Simulation summary

We ran GGA-PBEsol on the (010) face of LiMnF4 (P21/c, No. 14) (slab thickness = 11.6 Å) and found that its magnetization M is 0.7 μB per atom.
We ran GGA-PBEsol on N substituting for O (site 1 of 3) in InWO4F (C2/m) (1 in 16) and found that its net spin magnetic moment per cell is 1 μ_B and its largest atomic spin magnetic moment is 0.564 μ_B.
When Fe3RhCo2 (P4/mmm, No. 123) is calculated with HSE06 (remark: doubtful: it includes the strain energy of another functional's geometry), the ΔE_f is -0.5 eV atom⁻¹.
When W on the Nb site in Ta5Nb2MoC8 (C2/m, No. 12) (1 in every 4 substituted) is calculated with HSE06 (remark: doubtful: it includes the strain energy of another functional's geometry), the energy of substitution is 1.9 eV.